First-principles data

* BaIrNiCu (R3m): GGA-PBEsol near-Fermi-level density of states (DOS, window half-width ≈ 0.2 eV) 0.698 states/eV per atom, Fermi-surface average of v_F 2.414 10⁵ m/s, G_VRH 32.92 GPa, VRH Young's modulus 87.96 GPa, single-crystal elastic constant C11 223.6 GPa, single-crystal elastic constant C12 93.56 GPa
* TaAu5 (P4/mmm): GGA-PBEsol near-Fermi-level density of states (DOS, window half-width ≈ 0.2 eV) 0.453 states/eV per atom, orientationally averaged unscreened plasma frequency 6.068 eV, basal-plane Drude plasma energy ħω_p 6.557 eV, bare c-axis plasma frequency ω_p,c 4.947 eV, direction-averaged ρλ 10.25 10⁻¹⁶ Ω m², ρ_0λ within the basal plane 8.731 10⁻¹⁶ Ω m²
* Hf-Nb-Bi compound Hf2NbBi (P4/mmm, #123): r²SCAN near-Fermi-level density of states (DOS, window half-width ≈ 0.2 eV) 0.594 states/eV per atom, Fermi-surface average of v_F 4.653 10⁵ m/s
* V3MoSi2Ge2 (Pmm2, #25), on the lattice of Ti3MoSi2Ge2: HSE near-Fermi-level density of states (DOS, window half-width ≈ 0.2 eV) 0.507 states/eV per atom